{"compound": "N₂H₄ adsorbate on Mo(110) precovered with ethylcyclopentadienyl at an areal density of 2.3 nm⁻²", "system": "slab cell with a surface area of 1.75 nm²", "method": "rev-vdW-DF2", "minimum adsorbate–surface N–Mo distance [Å]": 2.32, "longest N–H bond in the adsorbed species [Å]": 1.04, "d_N–N of the adsorbed species [Å]": 1.45}